Calculated properties

PBE predicts that tetragonal Fe7Co4Ni3 [P4/mmm] (uniaxially strained by -2% along [001]) has a mean lateral strain ε_lat of 1.014 %.
PBE predicts that tetragonal SnGe [I-4m2] (uniaxially strained by +1.2% along [110]) has a mean lateral strain ε_lat of -0.302 %.